DFT results

Calculations on monoclinic Ba2AgAuSb2 (space group No. 7) (-0.5% [100] uniaxial strain) with HISS yield a cell volume per atom of 31.5 Å³/atom. Calculations on monoclinic BiSb3O6 (space group No. 7) with LDA (remark: doubtful: it includes the strain energy of another functional's geometry) yield a mixing enthalpy with respect to Pccn Bi2O3 and Pccn Sb2O3 of -5.798 meV atom⁻¹. Calculations on Ba2WMoO8 (space group I-4) with HSE06+BSE yield a lowest direct exciton binding energy of 2.229 eV, an energy of the first bright exciton of 4.689 eV and an index of refraction n at a wavelength of 589 nm accounting for electron-hole attraction of 1.929. Calculations on rhombohedral NaAuF6 (space group No. 148) with SevenNet-0+D3(BJ) (machine-learned potential) yield a cell volume per atom of 13.9 Å³/atom. With PBEsol, we obtain for TiO2 (space group Pmmn) (remark: doubtful) a lattice thermal conductivity at 300 K, averaged over x, y and z of 14.55 W/(m·K) and an orientation-averaged phonon thermal conductivity at 300 K for isotopically pure material of 14.64 W/(m·K). Measurements on TiO2 (phase not stated) find a thermal conductivity of 8.8 W/(m K). Calculations on orthorhombic Sc2ZrN3 (space group No. 71) with PBEsol yield a bulk resistivity at room temperature of 10.4 μΩ cm. Calculations on monoclinic SnMo2S5Se (space group No. 8) with r2SCAN+rVV10 yield a ρ of 4.877 g/cm³, a mean distance to the closest neighbouring atom of 2.457 Å, an a of 13.75 Å, a unit-cell parameter b of 3.339 Å, a lattice parameter c of 8.721 Å and a lattice parameter β (conventional cell) of 110.7 degrees. Calculations on tetragonal ZrAg4 (space group No. 87) with HISS yield a cell volume per atom of 18.1 Å³/atom. Calculations on hexagonal CoSi2Al6 (space group No. 189) with LDA yield a calculated band gap Eg of 0.00 eV. With PET-MAD-S 1.6 (machine-learned potential), we obtain for trigonal Zn3Cd3Se2Te4 (space group No. 156) (remark: without LO-TO splitting) an ω_max(Γ) of 219 cm⁻¹. With HSE06, we obtain for rhombohedral Zr2Pt2GeC (space group No. 160) a calculated lowest direct band-gap energy E_dir of 0.752 eV. Calculations on tetragonal RhAl (space group No. 123) with PBEsol yield a bulk modulus B of 213 GPa. Calculations on monoclinic RbK2NaBr4 (space group No. 10) (-1.5% (001) biaxial strain) with rev-vdW-DF2 yield an E_strain of 1.324 meV atom⁻¹ and an avg. in-plane stress (+ = tension) of -0.344 GPa. Calculations on tetragonal Ca4ZnO5 (space group No. 79) (under +5.4% shear between [001] and [110]) with MACE-MPA-0+D3(BJ) (machine-learned potential) (remark: without LO-TO splitting) yield an ω_max(Γ) of 441 cm⁻¹. Calculations on orthorhombic B4P3Sb (space group No. 38) (-0.75% [001] uniaxial strain) with PBEsol (remark: without LO-TO splitting) yield an ω_max(Γ) of 789 cm⁻¹. Calculations on herzenbergite (SnS) with MACE-MPA-0 (machine-learned potential) yield a lowest optical phonon frequency at Γ (imaginary shown as negative) of 28.26 cm⁻¹.